- (11-20)-oriented Hf3ZrCN2 surface in R3m, 8.0 Å film: hybrid DFT (HSE06) work function 3.4 eV
- CoAsS in Pmn21: DFT (PBEsol) N(E) within ~0.4 eV of EF 0.156 states/eV per atom
- BaSn2Te3 in C2/c: hybrid DFT (HSE06) calculated minimum direct band gap 1.364 eV
- Sc3InGaN5 in R3m, Ge substituting for In, 1 in 4: DFT (r2SCAN) (remark: doubtful) substitutional energy 0.7 eV
- Co3Cu3S8 in R-3m, neutral antisite copper on the cobalt sublattice, 28-atom cell: rVV10 N(E) within ~0.4 eV of EF 0.648 states/eV per atom
- (10-10)-oriented Pd4Cu3Ga2 surface in P-3m1, 10.9 Å film: hybrid DFT (HSE06) N(E) within ~0.2 eV of EF 0.245 states/eV per atom
- YTiNO2 in I212121, neutral titanium vacancy, 40-atom cell: evGW@r2SCAN calculated energy gap between occupied and unoccupied states 1.929 eV
- SrAg2SiTe4 in I222, antimony incorporated on the silicon sublattice, 1 in 4: DFT (PBEsol) substitutional energy 0.9 eV
- BaGa2Si2 in Cmcm, (100) surface, 4.3 Å film: DFT (PBEsol) γ_surf 0.8 J/m²
- CoCl3, neutral chlorine vacancy in a sheet, 32-atom cell: mBEEF (remark: doubtful) ionization energy 6.9 eV
- alpha-MoB2, zinc incorporated on the molybdenum sublattice, 1 in 8: hybrid DFT (HSE06) N(E) within ~0.4 eV of EF 0.330 states/eV per atom
- (10-10)-oriented CaZnGe surface in P-62m, 17.9 Å film: DFT (r2SCAN) work function 2.8 eV
- Pd6MgIn in Cmmm: PET-OMAD-S (machine-learned potential) E_form -0.5 eV per atom
- Ba8ZnGa2 in C2/m: PET-MAD-S 1.6 (machine-learned potential) E_form -0.2 eV per atom
- Ir12Co2Ni in I4/m: PET-OMat-S (machine-learned potential) E_form 0.0 eV per atom
- PtS2 in P63mc, sheet, 2 layers: rev-vdW-DF2 (remark: doubtful) EA 5.0 eV